DFT results

CaScCuTe$_3$ in P2$_1$/m, same cell size and shape as SrScCuTe$_3$ by HISS+SOC => calculated smallest direct gap 1.130 eV